α-cristobalite SiO2(101) with 4.9 single silanols per nm², band of the Hf-O stretch of OH bonded to Hf (mixed with the motion of the slab's own bonds; the highest in wavenumber of 3 such; one mode per cell) at the reacting site before the step Hf-O-H* + ZnEt2 → Hf-O-ZnEt* + C2H6 (earlier: HfCl4 binds at O-H and loses Cl as HCl, then H2O replaces the grafted group's Cl with OH, releasing HCl (three times)), 1.6 nm² cell
functional: r2SCAN+rVV10
remark: less sure, as it couples to atoms that were held
proportion of the band due to the named motion: 75 %